Computed values

Formula, Case, Method, Remark, Bader charge of Ir (ground state) [e], "Bader charge of Ir (with the core hole, counting its charge) [e]"
Ir(111) slab with a p(2×2) array of O adatoms in threefold fcc positions (¼ monolayer), "surface Ir atom (bonded to 9 Ir, and to 2 C of the adsorbate; 1.0 Å below the adsorbate-free surface's top heavy atom) beside intact adsorbed CpH, coverage 0.98 per nm²", r2SCAN on r2SCAN+rVV10 geometries, a bond of the surface opens, 0.06, -0.10